First-principles data

compound	symmetry	system	theory	heat of solution of arsenic on the nitrogen sublattice [eV]	E_sol(As_N) at the solubility limit [eV]	As_N defect relaxation volume ΔV_rel [Å3]
rock-salt MnN	Fm-3m	dilute As solute	r2SCAN	3.16	3.48	15.8
δ′-NbN	P63/mmc, #194	isolated As impurity	PBEsol	3.75	4.68	13.8
Ga2Hf5N3	R-3m, #166	isolated As impurity	r2SCAN	1.25	2.92	16.7
YTaN2	Pnma, #62	isolated As impurity	r2SCAN	1.54	3.59	15.0